Compound & Space group & System & Method & Remark & Result \\
\hline
Si(100)-(2×1) passivated with one H per dimer atom (two per dimer) & - & etch step (*Ge)2(*GeH)SiF + HF(g) + H2O(g) → (*Ge)(*GeH)SiF2 + *GeH + H2O(g) (HF breaking the Si-Ge back bond, with H2O as the proton's relay; Ge in place of three of the site's Si neighbours), surface area of 1.18 nm² per cell & rev-vdW-DF2//r²SCAN+rVV10 & r2SCAN+rVV10 missed its lab check on barriers; a higher saddle may lie on the way; the saddle covers only a later part of the step; the saddle covers only part of the step & reverse activation energy from the adsorbed products 1.16 eV \\
interstitial N$_2$ in amorphous In-Zn-O (In:Zn = 2:1) & - & adjacent to a void, where the charge 0 state is an N$_2$ molecule with no metal bound to either N, Fermi energy at the conduction band edge, relative to gaseous N$_2$ & HSE06 (relaxed in HSE06) & a learned potential made the glass; not checked against measurements; without dispersion; one site in one model & defect formation energy E^f[X^q] for q = 0 0.76 eV \\
wurtzite ZnS with Ca on 16.7% of the cation sites & - & stress-free, one quasi-random Zn40Ca8S48 cell, single domain & LDA & not checked against measurements; functionals disagree widely & effective piezoelectric coefficient d33,f of a clamped film along c 11.19 pm/V \\
amorphous La2Si2O7 & - & reaction La-O + H2O → La-OH + H-O of one molecule with one La-O bond, at one 2.43 Å bond picked as typical, with the attacked La bonded to 8 O, and the leaving O to 1 Si and 2 La at angles of 108° and 157° to the bond & PBE0-D3(BJ) on r²SCAN+rVV10 geometries & the same calculation in r2SCAN+rVV10 missed its lab check on reaction energies; a learned potential made the glass; other bonds change too; the search is unsure in glasses with a metal & net reaction energy E$_{rxn}$ (reference: molecule in vacuum and empty glass matrix, negative values favorable) -0.33 eV \\
water-mediated B–F bond cleavage in aqueous [B(OH)$_2$F–F]⁻ & - & 3 further explicit waters, in pure water, dissociative path & ωB97M-V/SMD//B3LYP-D4 & this method missed its lab check & gas-phase electronic contribution to the activation free energy at 25 °C -54.9 kJ mol⁻¹; continuum solvation component of the Gibbs free energy barrier at 25 °C 61.7 kJ mol⁻¹; contribution of the zero-point energy change to the free energy of activation at 25 °C 8.5 kJ mol⁻¹; thermal enthalpy component of the free energy barrier at 25 °C -2.1 kJ mol⁻¹; entropy correction (-TΔS) to the Gibbs activation energy at 25 °C 44.9 kJ mol⁻¹ \\
ZrN & Fm-3m & Ti diffusion via vacancies, Zr-site substitutional–vacancy pair, vacancy also on the Zr site & r²SCAN & - & titanium Bader net charge in the minimum-energy state 1.77 e; magnetic moment of Ti in the lowest-energy state 0.0 μ_B; ground-state relaxation volume -7.6 Å3; d$_{min}$(Ti-N) in the lowest-energy configuration 2.19 angstrom \\
Ne–Br pair (neutral atoms, isolated) & - & lowest-energy state found, with respect to the isolated atoms & scalar-relativistic PBE0 & not checked against measurements & interatomic potential at 0.45 Å 971.7 eV; interatomic potential at 0.5 Å 723.7 eV; interatomic potential at 0.6 Å 424.7 eV; interatomic potential at 0.7 Å 252.1 eV; interatomic potential at 0.8 Å 149.1 eV; interatomic potential at 0.9 Å 90.01 eV \\
RhF6/AlCl3/H2 thermal ALD of RhAl (dosed in that order) on Al/Rh-terminated RhAl(110) & - & doses: 10 Pa for 2 s then 100 Pa for 10 s then 100 Pa for 10 s, with 5 s purges & a mean-field microkinetic model on rev-vdW-DF2 (worse than guessing on published processes) & this model missed its lab check; saturation is unsure, as dense layers rebuild the surface; by-products leave only because the model's crowding weakens their binding; self-limited growth, off the film's composition & net Al GPC at 300 °C 0.00 atoms/nm²; net Rh GPC at 300 °C 1.9 atoms/nm²; net Al GPC at 400 °C 0.00 atoms/nm²; net Rh GPC at 400 °C 2.3 atoms/nm² \\
ZrSi$_2$ & Cmcm & C substitutional on Si, Si site, Wyckoff 4c, nearest neighbor Si, d$_{NN}$ = 2.39 Å & RPBE & not checked against measurements & ΔE$_f$ relative to the most stable C site (Zr-rich limit set by E$_f$ = 0 for a native defect) 0.00 eV; ΔE$_f$ relative to the most stable C site (Si-rich limit set by E$_f$ = 0 for a native defect) 1.23 eV; formation energy above that of the most favorable C site, for chemical potentials at the middle of their allowed range 0.00 eV \\
reaction Mo(NH2)(Cp)* → Mo(NH2)* + (Cp)* on Mo/N-terminated β-Mo2N(001) & - & - & r²SCAN+rVV10//rev-vdW-DF2 & this method puts whole depositions too far uphill & reaction energy for separately adsorbed reactants and products 0.85 eV \\
clean Ru(0001) surface & - & reaction MoO2Cl2 → MoOCl2* + O* at a full inhibitor layer of acetylacetone (enol) (bound by Hacac → C5H7O2* + ½ H2; 2.5 per nm²), A = 1.57 nm² per cell & rev-vdW-DF2//r²SCAN+rVV10 & not checked against measurements; the inhibitors move aside, over an unknown barrier & ΔE$_{TS}$ (vs. separated reactants) -0.30 eV; activation barrier relative to the adsorbed state 0.46 eV; transition-state energy difference between the inhibited and uninhibited surfaces (inhibited − uninhibited, each at its best site) 2.22 eV; reaction energy before product desorption, relative to the separated reactants -0.68 eV \\
reaction 2 Zn(C2H5)2(g) + MoO2F2(g) → Mo(s) + 2 Zn(C2H5)F(g) + C2H4(g) + 2 CO(g) + 3 H2(g) & - & - & rev-vdW-DF2 & this method missed its lab check, putting depositions too far uphill & ZPE-uncorrected reaction energy (electronic energies only) 4.32 eV; reaction free energy at 200 °C with each gas at 1 bar 0.48 eV; reaction free energy at 300 °C with each gas at 1 bar -0.18 eV; reaction free energy at 400 °C with each gas at 1 bar -0.84 eV \\
a-HfO$_2$ slab with 6.7 surface OH per nm² & - & H2O adsorbed on a full inhibitor layer of benzenethiol (bound by PhSH + OH* → C6H5S* + H2O; 4.2 per nm²), A = 1.19 nm² per cell & rev-vdW-DF2//r²SCAN+rVV10 & r2SCAN+rVV10 missed its lab check on layers' densities and losses; one patch of a glass that a learned potential made & energy change on adsorption of the intact molecule (negative if bound) -0.97 eV \\
cubic BAs & - & Fe substitutional on B & HSE06 & this method missed its lab check & maximum stable charge state, q$_{max}$ 1 e; lowest thermodynamically stable charge state -1 e \\
polar o-Hf$_{0.5}$Zr$_{0.5}$O$_2$ with 6.25% of the cations replaced by Ge & - & coherent with the (001) plane of the polar phase at 0% biaxial strain, in its own most stable orientation, one SQS supercell (Hf$_{15}$Zr$_{15}$Ge$_2$O$_{64}$) & HSE06 on r²SCAN+rVV10 geometries & not checked against measurements & HOMO energy relative to the polar Pca2_1 film, anion-aligned 0.00 eV; E$_{CBM}$ − E$_{CBM}$(polar Pca21 film), aligned at the anions 0.00 eV \\
bixbyite In2O3 & Ia-3 & Mg on In's site, charge +1, spin 1, on the In site with 6 O at a mean 2.19 Å, about C1 symmetry, nucleus: O with 1 Mg at 2.08 Å and 3 In at 2.19 to 2.32 Å, 3.39 Å from the atom with the most spin & r²SCAN on HSE06 geometries & a lower, rearranged state exists; in a test radical the isotropic part was over 25% off the all-electron value & isotropic hyperfine parameter a for ¹⁷O -23.5 MHz; uniaxial hyperfine constant b of the oxygen-17 nucleus (A∥ = a + 2b) -21.1 MHz \\
zinc-blende InP & F-43m & O on P's site next to interstitial H, in its lowest form at each charge & HSE06 & - & defect relaxation volume in charge state +2 at E$_F$ = E$_{VBM}$ 12.9 Å3; relaxation volume in charge state +2 with the Fermi level at the conduction band minimum 41.3 Å3; minimum dE_f/dε over defect orientations for biaxial tensile strain in the (001) plane, q = +2, E$_F$ at the VBM -70 meV/%; largest (most positive) strain derivative of the formation energy among defect orientations, (001) biaxial tension, charge state +2, Fermi level at the valence band maximum -16 meV/%; minimum ∂E$_{form}$/∂ε over orientations, uniaxial tension along [110] with lateral relaxation, charge state +2, Fermi level at E$_v$ -38 meV/%; strain coefficient of the formation energy (tension positive) for uniaxial loading along [110] with free lateral relaxation, most positive over orientations, charge +2, Fermi level at E$_V$ 17 meV/% \\
Br_ad on TiAl(110) (γ phase, Al-terminated) & - & - & r²SCAN+rVV10//rev-vdW-DF2 & the same calculation in rev-vdW-DF2 missed its lab check; the slab's lower magnetic state isn't used & adsorption energy (negative values indicate binding) -3.16 eV; formation energy (reference species: HBr(g), H$_2$(g)) -1.47 eV \\
gaseous RuHF4 & - & - & ωB97X-D3(BJ) & - & electric dipole magnitude 0.58 D \\
diamond-cubic Ge & Fd-3m & S on a lattice site, at the measured lattice, charge 0, atom: Ge with 3 Ge at 2.47 Å, 2.1 Å from the defect & r²SCAN & - & net Bader charge on Ge in the ground state 0.01 e; Bader charge difference Δq of Ge (defective minus pristine crystal) 0.01 e \\
α-SnO & P4/nmm & Be substitutional on Sn & HSE06 & - & shortest Be–O separation, defect charge 0 1.59 angstrom; Be displacement from the ideal lattice site, charge state 0 1.10 angstrom \\
α-cristobalite SiO$_2$(101) surface with 4.9 single silanol groups per nm² & - & band of the skeletal bend at CH bonded to two C and Hf (the higher in wavenumber of 2 such; 2 modes per cell) at the reacting site after the step O-H* + Hf(MeCp)2Me(OMe) → O-Hf(MeCp)2(OMe)* + CH4, in-plane cell area of 1.6 nm² & PBEsol & not checked against measurements; the product may have lower forms & out-of-plane IR intensity per cell 0.3 km/mol \\
V–Xe pair (neutral atoms, isolated) & - & lowest-energy state found, with respect to the isolated atoms & scalar-relativistic MP2 & not checked against measurements & interatomic potential at 0.4 Å 3773.6 eV; interatomic potential at 0.45 Å 2742.9 eV; interatomic potential at 0.5 Å 2010.5 eV; interatomic potential at 0.6 Å 1100.3 eV; interatomic potential at 0.7 Å 650.8 eV; interatomic potential at 0.8 Å 412.4 eV \\
thiophene adsorbed on amorphous Si3N4 with 4.3 NH2 and 4.3 NH per nm² & - & adsorbed without dissociation, 0.86/nm² & r²SCAN+rVV10 & one small patch, and a learned potential made the glass; the surface is metastable, as it has a lower form & deformation energy of the substrate 0.02 eV; adsorbate deformation energy 0.00 eV; adsorbate-surface interaction energy relative to the deformed fragments -0.57 eV; change in nonlocal dispersion energy on adsorption -0.30 eV \\
the Σ43 (761)[-111] symmetric tilt grain boundary in fcc Ir & - & - & r²SCAN & may depend on the cell's size & radius of the largest sphere that contains no nucleus 2.13 angstrom \\
free-standing 2H-WS$_2$ monolayer with Ga at the S site & - & - & dielectric-dependent range-separated hybrid r²SCAN & - & preferred charge state when the Fermi level lies at the middle of the band gap 0.00 e; highest thermodynamically stable charge state 1 e; minimum stable charge state -1 e \\
Al3Sc & Pm-3m & Ni migration by the vacancy mechanism, on Al's site, paired with a vacancy of Al, rich limits set by the pure elements or spontaneous vacancies, ignoring other compounds & RPBE on r²SCAN geometries & the same calculation in r2SCAN missed its lab check; diffusion in real samples may be far faster & Q with thermal equilibrium vacancies (Al-rich limit) 2.52 eV; Q with thermal equilibrium vacancies (Sc-rich limit) 1.94 eV \\
gaseous PtCl(CO) & - & name: carbonylchloroplatinum & ωB97M-V//ωB97X-D3(BJ) & not checked against measurements & vertical ionization energy 10.25 eV; adiabatic IP 9.90 eV \\
CH$_3$C(CH$_3$)NH on the (110) surface of tungsten & - & - & RPBE//rev-vdW-DF2 & the same calculation in rev-vdW-DF2 missed its lab check & adsorption energy (negative values indicate binding) -1.01 eV; formation energy w.r.t. CH$_4$(g) + NH$_3$(g) + H$_2$(g) 2.47 eV \\
gas-phase reaction CuF → Cu + F & - & - & a collision-limit estimate on ωB97M-V//PBE0-D3(BJ) with Lindemann falloff & not checked against measurements & upper bound on the rate constant as log10(k/s⁻¹), 300 °C, 100 Pa N$_2$ -30.6 \\
HBr adsorbed on amorphous InGaZnO4 with 6.9 OH per nm² & - & coverage 0.86 per nm², intact & ωB97M-V//r²SCAN+rVV10 & not checked against measurements; one small patch, and a learned potential made the glass; the surface is metastable, as it has a lower form; at best metastable, as a reacted form is lower in r2SCAN+rVV10 & E$_{ads}$ (negative for stable adsorption) -0.36 eV \\
Ag–Pb pair (neutral atoms, isolated) & - & energetically lowest electronic state obtained & scalar-relativistic r²SCAN & - & energy of the highest occupied orbital at an internuclear distance of 0.4 Å -3.20 eV; energy of the highest occupied orbital at an internuclear distance of 0.45 Å -5.46 eV; energy of the highest occupied orbital at an internuclear distance of 0.5 Å -5.52 eV; energy of the highest occupied orbital at an internuclear distance of 0.6 Å -2.43 eV; energy of the highest occupied orbital at an internuclear distance of 0.7 Å -3.17 eV; energy of the highest occupied orbital at an internuclear distance of 0.8 Å -4.32 eV \\